Calculated properties

Q: What does r²SCAN linear response, mean field give for CsTiCl$_{4}$ (Cmcm, no. 63)?
A: The mean-field Néel temperature T_N from linear-response theory is 101 K.

Task: estimate the DFT-r2SCAN result for YBi$_{2}$O$_{4}$Cl (P4/mmm, no. 123).
Answer: net spin moment 0.00 μB/atom

Task: estimate the DFT-PBE result for KCuZnTe$_{2}$ (Cccm, no. 66).
Answer: calculated band gap E$_{g}$ 1.24 eV

Q: What does DFT-r2SCAN give for Li$_{4}$HgS$_{3}$ (P4/mmm, no. 123)?
A: The volume is 21.6 A^3/atom.